Simulation summary

At the r²SCAN level, K2PdF3Br (space group Amm2) shows a lowest Γ-point phonon frequency excluding acoustic modes (imaginary reported as negative) of 39.16 1/cm.

At the EAM (force field) level, D022 tantalum trialuminide (space group #139) (-1.5% biaxial strain in the (100) plane) (remark: without LO-TO splitting) shows a top zone-centre optical mode of 266 1/cm.

At the MACE-MPA-0 (machine-learned potential) level, Ir2AgAuSn8 (space group #139) (+6.75% shear strain between [001] and [100]) shows an E_strain of 6.703 meV per atom and a stress in shear of 1.271 GPa.

At the SevenNet-l3i5 (machine-learned potential) level, Fe8B3C (space group #89) shows an elastic stiffness coefficient c44 of 92.46 GPa, a VRH Poisson's ratio of 0.320, an isotropic aggregate VP of 7.099 km s⁻¹, a polycrystalline transverse sound velocity of 3.650 km s⁻¹ and a Debye temperature derived from elastic moduli of 586.7 K.

At the HISS level, tetragonal yttrium dicarbide (space group #139) (-1% uniaxial strain along [110]) shows a N(E) within ~0.2 eV of EF of 0.215 states/eV per atom, an average electron speed at the Fermi level of 10.80 10⁵ m/s, an E_strain of 0.952 meV per atom and a longitudinal stress in uniaxial tension (+) or compression (−) of -2.207 GPa.

At the GGA-PBEsol level, RbLaTl2I6 (space group #146) shows a harmonic average of the effective mass of holes over crystal directions of 0.823 mₑ, a G_VRH of 2.22 GPa, a Hill-averaged Young's modulus of 6.24 GPa, an elastic stiffness coefficient c11 of 15.67 GPa and an elastic stiffness coefficient c12 of 12.59 GPa.

At the r²SCAN level, BiInSb2Te6 (space group Imm2) shows a unit cell dimension a of 4.438 Å, a unit-cell edge length b of 6.312 Å, a lattice parameter c of 23.16 Å, a ρ of 6.821 g/cm^3 and a mean NN distance of 3.101 Å.

According to OFR2, ordered Ge0.5Si3.5C (space group #160) (-1% biaxial strain in the (0001) plane) has a volume per atom of 16.1 A^3/atom.

At the mBEEF level, YAlWO6 (space group #149) shows an E_f of -3.09 eV atom⁻¹.

At the GGA-PBEsol level, sodium tetraiodoaluminate (NaAlI4) (space group #82) shows an elastic stiffness coefficient c11 of 5.22 GPa, an elastic stiffness coefficient c12 of 3.53 GPa, an elastic stiffness coefficient c13 of 4.73 GPa, an elastic stiffness coefficient c33 of 5.52 GPa and an elastic stiffness coefficient c44 of 0.92 GPa.

According to MS-PBEl, ScAuGe (space group #186) (+1% uniaxial strain along [11-20], other dimensions held) has a N(E) within ~0.2 eV of EF of 0.288 states/eV per atom.

At the DFT-LDA level, TiAg2In (space group #216) shows a N(E) within ~0.2 eV of EF of 0.625 states/eV per atom and an average electron speed at the Fermi level of 3.195 10⁵ m/s.